Computed values

[DFT (LDA)] (100) RbCaSb surface (space group #129), 10.7 Å film: ionization energy = 2.9 eV
[HSEsol] (100) Fe2Pt3 surface (space group #43), 9.2 Å film: calculated bandgap = 0.0 eV
[r2SCAN+SOC] InGa4PSb4 (space group R3m), neutral Ga interstitial, 30-atom cell, from the pure elements (remark: doubtful: it includes the strain energy of another functional's geometry): E_form = 1.9 eV
[DFT-r2SCAN] Co2AlSi2 (space group #164), Li_Al center, 25% Li: length of lattice vector a = 3.881 Å, unit-cell edge length c = 4.579 Å, mean dopant–neighbour distance over the 6 closest atoms = 2.368 Å, volume change per atom = -0.712 %
[DFT-r2SCAN] (110) Ta3Nb4 surface (space group #139), 4.6 Å film: mean distance to the closest neighbouring atom = 2.684 Å, distance between the top and bottom atomic planes of the slab = 2.317 Å, shortest interatomic distance d_min = 2.680 Å
[DFT-HSE06] Li18Th9As16Se2 (space group #12), middle pair (remark: doubtful: it includes the strain energy of another functional's geometry): energy change ΔE on forming the pair from isolated defects = 0.080 eV
[PET-OMat-S (machine-learned potential)] (001) YbPdZn surface (space group #62), 7.8 Å film: E_surf = 1.2 J m⁻²
[PET-MAD-S 1.6 (machine-learned potential)] ordered MoSi0.5Ge1.5 (space group #8), v_Mo[0] center (next to 8 Ge and 2 Si), 36-atom cell, from the pure elements: E_form = 3.0 eV